{"formula": "VNb2", "sg": "Cmmm", "xc": "PET-MAD-S 1.6 (machine-learned potential)", "formation enthalpy [eV atom⁻¹]": 0.03}
{"formula": "Ti2TaN3", "sg": "I4/mmm", "xc": "r2SCAN", "formation enthalpy [eV atom⁻¹]": -1.67}